Simulation summary

Q: What does DFT (PBEsol) give for cation-codoped polar orthorhombic Hf0.5Zr0.5O2 containing La (12.5% of cation sites) and W (6.25% of cation sites) (stress-free, one quasi-random Hf13Zr13La4W2O64 cell, lowest unconstrained path found for polarization reversal in 32 formula units) (remark: not checked against measurements; the path passes a structure below both polar states)?
A: The energy barrier to polarisation reversal, ΔE_b is 5.2 meV per formula unit.

Q: What does PBEsol on HSE06 geometries give for Ir on Al's site in alpha-Al2O3 (R-3c) (charge -1, spin 1/2, about C1 symmetry, nucleus: O with 3 Al at 1.77 to 1.89 Å and 1 Ir at 2.20 Å, 2.2 Å from the atom with the most spin)?
A: The isotropic hyperfine parameter a for ¹⁷O is -103 MHz, the ¹⁷O anisotropic hfi parameter (A∥ − a)/2 is -17.2 MHz, the ¹⁷O C_Q is 2.06 MHz and the net unpaired spin inside the atomic Voronoi polyhedron is 0.113 electrons.

Q: What does r2SCAN meta-GGA give for an O atom (bonded to 1 Ga and 3 Zn; to 1 Ga and 2 Zn without the defect; 2.41 Å from the defect) at an O vacancy with one H 3.4 Å away (charge -1; as H on metal; the missing O was bonded to 1 Ga and 2 Zn; the metals nearest to the vacant site are Zn at 1.6 Å, Zn at 1.7 Å, Zn at 2.1 Å, Zn at 2.2 Å and Zn at 3.3 Å) in amorphous InGaZnO_x (In/Ga/Zn molar ratio 1/1/4) (remark: such values missed their lab check; a learned potential made the glass; it may ionize in a larger cell; metals trap two of the electrons, and in HSE06 such forms are almost never as stable as charge +1; includes a lasting rearrangement of the glass)?
A: The ¹⁷O quadrupolar coupling constant C_Q is 2.01 MHz and the asymmetry parameter of the nuclear quadrupole interaction is 0.86.

Q: What does TASK on r²SCAN geometries give for BP (F-43m) with Mg on 6.25% of the B sites (2.7×10²¹ cm⁻³) (periodic array of neutral dopants, at the undoped r2SCAN lattice, no spin-orbit coupling) (remark: not checked against measurements; the band is ill-defined at some k-points; the Fermi level is uncertain)?
A: The ε_v − ε_F is 0.492 eV and the conduction band minimum relative to the Fermi level is 1.648 eV.